zinc-blende InP (space group F-43m), N on P's site, charge 0, Td symmetry; RPBE at r²SCAN's lattice; mean distance from N to 4 In neighbours (for the defect's N, 64-site cell, one k-point): 2.267 Å